## 2H-barium nickel trioxide (P63/mmc, #194), Rh-on-Ni substitution (Rh_Ni), 1 in 6
PBEsol+SOC results
remark: doubtful: the moment doesn't fit the electron count, so bands are partly filled on this k-mesh
total magnetization of the cell: 0.551 μ_B
highest spin moment of any atom: 0.368 μ_B
magnitude of the largest atomic orbital magnetic moment: 0.100 μ_B

## 1T-platinum(IV) sulfide, Re-on-Pt substitution (Re_Pt), 1 in 9
r2SCAN+rVV10 results
total magnetization of the cell: 3.001 μ_B
highest spin moment of any atom: 2.257 μ_B

## Ta2O5 (Pmmn), Rh substituting for Ta, 12.5% Rh
PBEsol results
remark: doubtful: the moment doesn't fit the electron count, so bands are partly filled on this k-mesh
total magnetization of the cell: 1.877 μ_B
highest spin moment of any atom: 0.684 μ_B

## Li4WO5 (P-1, #2), Co-on-Li substitution (Co_Li) (site 2 of 5), 1 in 16
PBEsol results
total magnetization of the cell: 2 μ_B
highest spin moment of any atom: 2.033 μ_B